Simulation summary

| formula | case | theory | remark | log10 P at 25 °C for that cell (dilute-gas permeability P in mol/(m·s·Pa)) | log10 P at 200 °C for that cell (dilute-gas permeability P in mol/(m·s·Pa)) | log10 P at 400 °C for that cell (dilute-gas permeability P in mol/(m·s·Pa)) |
|---|---|---|---|---|---|---|
| amorphous HfAl2O5 | one H2 molecule, at one cell's bottleneck, in a ring of 3 Al, 2 Hf and 5 O atoms, centred 1.85 Å from the nearest atom of the undisturbed glass, closest contact H to O 1.79 Å | transition-state theory on r2SCAN+rVV10 | not checked against measurements; a learned potential made the glass; for the intact gas, which may also react with the glass; uncertain by an order of magnitude or more; a real film may be far more permeable | -39.2 | -29.7 | -24.9 |